## In5Al3As8 (Cm)
HSE06 results
energy of formation: -0.4 eV/atom

## Ca4Au2SbP (P2/m)
LDA results
remark: doubtful: it includes the strain energy of another functional's geometry
energy of formation: -1.0 eV/atom